DFT results

1. rhombohedral copper(I) chromite (CuCrO₂) (#166), temperature: 300, mass of: O, mass: 27.0: Boltzmann equation in r²SCAN+U, with O's mass set to 27 r2SCAN+U BTE mode-averaged phonon linewidth normalized by frequency at 300 K with mass substitution on one element 0.90 %, relative coherence contribution to the lattice thermal conductivity at 300 K (BTE, r2SCAN+U, mass of one element modified) 0.23 %, four-phonon scattering fraction for heat-carrying phonons at 300 K (BTE, r2SCAN+U, one element's mass changed) 14.3 %, κ-weighted median phonon MFP at 300 K with mass substitution on one element (Boltzmann transport, r2SCAN with Hubbard U) 57.7 nm
2. monoclinic Ni₂Mn₃O₈ (#12), temperature: 300, mass of: Ni, mass: 300.0: Boltzmann equation in r²SCAN+U, with Ni's mass set to 300 r2SCAN+U BTE mode-averaged phonon linewidth normalized by frequency at 300 K with mass substitution on one element 0.84 %, relative coherence contribution to the lattice thermal conductivity at 300 K (BTE, r2SCAN+U, mass of one element modified) 1.35 %, four-phonon scattering fraction for heat-carrying phonons at 300 K (BTE, r2SCAN+U, one element's mass changed) 3.6 %, κ-weighted median phonon MFP at 300 K with mass substitution on one element (Boltzmann transport, r2SCAN with Hubbard U) 175.3 nm
3. Na2Ni3O6 (C2/m), temperature: 300, mass of: Na, mass: 7.0: Boltzmann equation in r²SCAN+U, with Na's mass set to 7 r2SCAN+U BTE mode-averaged phonon linewidth normalized by frequency at 300 K with mass substitution on one element 0.97 %, relative coherence contribution to the lattice thermal conductivity at 300 K (BTE, r2SCAN+U, mass of one element modified) 2.57 %, four-phonon scattering fraction for heat-carrying phonons at 300 K (BTE, r2SCAN+U, one element's mass changed) 4.2 %, κ-weighted median phonon MFP at 300 K with mass substitution on one element (Boltzmann transport, r2SCAN with Hubbard U) 36.7 nm
4. monoclinic Sr₃CuMnO₆ (#15), temperature: 300, grain: 50, mass of: Cu, mass: 300.0: Boltzmann equation in r²SCAN+U, with Cu's mass set to 300 r2SCAN+U BTE mode-averaged phonon linewidth normalized by frequency at 300 K with mass substitution on one element 2.03 %, relative coherence contribution to the lattice thermal conductivity at 300 K (BTE, r2SCAN+U, mass of one element modified) 7.39 %, four-phonon scattering fraction for heat-carrying phonons at 300 K (BTE, r2SCAN+U, one element's mass changed) 3.3 %, κ-weighted median phonon MFP at 300 K with mass substitution on one element (Boltzmann transport, r2SCAN with Hubbard U) 49.2 nm
5. spinel nickel orthogermanate, temperature: 300, mass of: Ge, mass: 28.1: Boltzmann equation in r²SCAN+U, with Ge's mass set to 28.1 r2SCAN+U BTE mode-averaged phonon linewidth normalized by frequency at 300 K with mass substitution on one element 0.93 %, relative coherence contribution to the lattice thermal conductivity at 300 K (BTE, r2SCAN+U, mass of one element modified) 1.36 %, four-phonon scattering fraction for heat-carrying phonons at 300 K (BTE, r2SCAN+U, one element's mass changed) 3.0 %, κ-weighted median phonon MFP at 300 K with mass substitution on one element (Boltzmann transport, r2SCAN with Hubbard U) 189.7 nm
6. Gd3YV4O16 (C222), temperature: 300, grain: 20, mass of: Y, mass: 157.2: Boltzmann equation in r²SCAN+U, with Y's mass set to 157.2 r2SCAN+U BTE mode-averaged phonon linewidth normalized by frequency at 300 K with mass substitution on one element 2.19 %, relative coherence contribution to the lattice thermal conductivity at 300 K (BTE, r2SCAN+U, mass of one element modified) 8.52 %, four-phonon scattering fraction for heat-carrying phonons at 300 K (BTE, r2SCAN+U, one element's mass changed) 6.3 %, κ-weighted median phonon MFP at 300 K with mass substitution on one element (Boltzmann transport, r2SCAN with Hubbard U) 37.3 nm
7. rhombohedral MgNi₄O₈ (#166), temperature: 300, mass of: Mg, mass: 58.7: Boltzmann equation in r²SCAN+U, with Mg's mass set to 58.7 r2SCAN+U BTE mode-averaged phonon linewidth normalized by frequency at 300 K with mass substitution on one element 0.70 %, relative coherence contribution to the lattice thermal conductivity at 300 K (BTE, r2SCAN+U, mass of one element modified) 1.23 %, four-phonon scattering fraction for heat-carrying phonons at 300 K (BTE, r2SCAN+U, one element's mass changed) 2.9 %, κ-weighted median phonon MFP at 300 K with mass substitution on one element (Boltzmann transport, r2SCAN with Hubbard U) 84.9 nm
8. wolframite-type manganese tungsten oxide, temperature: 300, mass of: W, mass: 55.0: Boltzmann equation in r²SCAN+U, with W's mass set to 55 r2SCAN+U BTE mode-averaged phonon linewidth normalized by frequency at 300 K with mass substitution on one element 1.95 %, relative coherence contribution to the lattice thermal conductivity at 300 K (BTE, r2SCAN+U, mass of one element modified) 6.16 %, four-phonon scattering fraction for heat-carrying phonons at 300 K (BTE, r2SCAN+U, one element's mass changed) 6.0 %, κ-weighted median phonon MFP at 300 K with mass substitution on one element (Boltzmann transport, r2SCAN with Hubbard U) 15.2 nm